Simulation summary

SnSi9 in Imm2 by hybrid DFT (HSE06) → hole conductivity effective mass (directional harmonic mean) 0.269 m_e
ordered CdS$_{0.8}$Te$_{0.2}$ in R3m by DFT (r2SCAN) (remark: doubtful: the gap is so narrow that the bands may be inverted) → hole conductivity effective mass (directional harmonic mean) 0.277 m_e
KSeO$_2$Br in P2$_1$/m by DFT-LDA (remark: doubtful) → hole conductivity effective mass (directional harmonic mean) 0.578 m_e
ordered Ga$_{0.2}$Al$_{0.8}$As$_{0.8}$Sb$_{0.2}$ in I-4m2 by mBJ (remark: doubtful) → hole conductivity effective mass (directional harmonic mean) 0.292 m_e
BaSrZnO$_2$Br$_2$ in Cm by MS-PBEl → hole conductivity effective mass (directional harmonic mean) 2.259 m_e
FeTaO$_4$ in F222 by hybrid DFT (HSE06) → hole conductivity effective mass (directional harmonic mean) 1.868 m_e, largest single-site spin moment (m$_{max}$) 4.130 μ_B [observed: FeTaO4 (P42/mnm): ordered moment = 2.96 μB (for Fe, 77 K)]
InGaAlSb$_3$ in Cm by DFT (r2SCAN) → hole conductivity effective mass (directional harmonic mean) 0.084 m_e, frequency of the highest optical mode at Γ in the computed cell 315.3 cm-1, mixing enthalpy with respect to Cm Ga$_2$AlSb$_3$ and Cm In$_2$AlSb$_3$ 5.270 meV per atom
ordered Hg$_{0.75}$Mg$_{0.25}$S$_{0.25}$Se$_{0.75}$ in Pm by HISS → hole conductivity effective mass (directional harmonic mean) 0.227 m_e
RbBiSe$_2$ in R-3m by DFT (r2SCAN) (remark: doubtful) → hole conductivity effective mass (directional harmonic mean) 0.862 m_e
SrMg5N2Sb2 in I4/mmm by DFT (r2SCAN) → hole conductivity effective mass (directional harmonic mean) 0.167 m_e, frequency of the highest optical mode at Γ in the computed cell 493.1 cm-1
KAlS$_2$ in I-42d by rev-vdW-DF2 (remark: doubtful) → hole conductivity effective mass (directional harmonic mean) 0.987 m_e
CsSrSb in P4/nmm by TASK → hole conductivity effective mass (directional harmonic mean) 1.392 m_e
Sb$_2$OSe$_2$ in Cmc2$_1$ by vdW-DF2 → hole conductivity effective mass (directional harmonic mean) 0.702 m_e
RuAsP in Pmn21 by DFT (PBEsol) (remark: doubtful) → hole conductivity effective mass (directional harmonic mean) 0.310 m_e
NaICl$_2$ in C2/c by DFT (r2SCAN) (remark: doubtful) → hole conductivity effective mass (directional harmonic mean) 1.688 m_e
Al$_3$AsSb$_2$ in I-4m2 by DFT (PBEsol) → hole conductivity effective mass (directional harmonic mean) 0.184 m_e, polycrystalline shear modulus in the Voigt-Reuss-Hill approximation 31.80 GPa, Young's modulus (Voigt–Reuss–Hill average) 80.85 GPa, C$_{11}$ 107.7 GPa, C$_{12}$ 25.30 GPa